First-principles data

Within phonons alone in PBEsol, with the spins held in order, at 300 K, AlFe₂ [I4/mmm] is found to have a phonon-limited resistivity at 300 K of 20.01 μΩ cm and a phonon-limited mean free path of electrons at 300 K of 5.7 nm.

Fe₂MnSi [P4/mmm] was studied in phonons alone in PBEsol, with the spins held in order, at 300 K, where its phonon-limited resistivity at 300 K equals 34.52 μΩ cm and its phonon-limited mean free path of electrons at 300 K equals 3.6 nm.

Within phonons alone in PBEsol, with the spins held in order, at 300 K, Co₃MnSnV [P3m1] is found to have a phonon-limited resistivity at 300 K of 58.83 μΩ cm and a phonon-limited mean free path of electrons at 300 K of 6.6 nm.

FeRu₂Ta [Fm3̄m] was studied in phonons alone in PBEsol, with the spins held in order, at 300 K, where its phonon-limited resistivity at 300 K equals 16.25 μΩ cm and its phonon-limited mean free path of electrons at 300 K equals 11.7 nm.

Within phonons alone in PBEsol, with the spins held in order, at 300 K, FeRh₂Zn [Fm3̄m] is found to have a phonon-limited resistivity at 300 K of 7.80 μΩ cm and a phonon-limited mean free path of electrons at 300 K of 21.4 nm.

B₄Mn₂Mo [Immm] was studied in phonons alone in PBEsol, with the spins held in order, at 300 K, where its phonon-limited resistivity at 300 K equals 13.12 μΩ cm and its phonon-limited mean free path of electrons at 300 K equals 15.1 nm.

alpha′-CoFe was studied in phonons alone in PBEsol, with the spins held in order, at 300 K, where its phonon-limited resistivity at 300 K equals 2.44 μΩ cm and its phonon-limited mean free path of electrons at 300 K equals 59.9 nm. Experimentally, CoFe (phase not stated) has a resistivity of 7 μΩ cm (298 K).

C15 Fe₂Hf was studied in phonons alone in PBEsol, with the spins held in order, at 300 K, where its phonon-limited resistivity at 300 K equals 19.89 μΩ cm and its phonon-limited mean free path of electrons at 300 K equals 6.0 nm.

B₄Mn₂Nb [Immm] was studied in phonons alone in PBEsol, with the spins held in order, at 300 K, where its phonon-limited resistivity at 300 K equals 12.13 μΩ cm and its phonon-limited mean free path of electrons at 300 K equals 14.1 nm.

B₄Mn₂Ta [Immm] was studied in phonons alone in PBEsol, with the spins held in order, at 300 K, where its phonon-limited resistivity at 300 K equals 12.29 μΩ cm and its phonon-limited mean free path of electrons at 300 K equals 13.6 nm.